Computed values

Y$_2$Pt$_3$Pd$_3$ (space group Pmmm), ε$_{biax}$ = +3% in the (001) plane | HSE06 | theoretical band gap: 0.00 eV
C$_6$H$_6$F$_8$O$_6$ (space group C2/c), under 2 GPa | HSE06+D3(BJ) | theoretical band gap: 6.48 eV
S (space group C2/c), at 1.5 GPa | HSE06+D3 | theoretical band gap: 2.60 eV [expt.: S (Fddd) at ambient pressure: band gap 2.5 eV]
Cs$_2$AuRhCl$_6$ (space group Fm$\bar{3}$m) | AM05 | theoretical band gap: 0.00 eV
La6SiC2I6 (space group C2/m) | HSE12 | theoretical band gap: 1.05 eV
GaAl$_6$NAs$_6$ (space group Cm), uniaxial strain ε = -1.2% along [100] | HSE06 | theoretical band gap: 1.11 eV
Fe$_4$CoGa$_5$ (space group P4/mmm) | PBEsol+DMFT | theoretical band gap: 0.00 eV
WMoRuIr$_5$ (space group Pmm2) | HSEsol | theoretical band gap: 0.00 eV
GeSi$_6$C$_7$ (space group Imm2) | GFN1-xTB (tight binding) | theoretical band gap: 2.02 eV
AlGa2N2P (space group Imm2) | HSE06 | theoretical band gap: 1.10 eV
pyrite-type platinum dibismuthide (space group Pa$\bar{3}$) | BLYP | theoretical band gap: 0.00 eV [expt.: band gap 0 eV (β, a metal, no gap)]
Rb$_2$CdPbTe$_4$ (space group P4$_2$/mcm) | HSE06 | theoretical band gap: 0.00 eV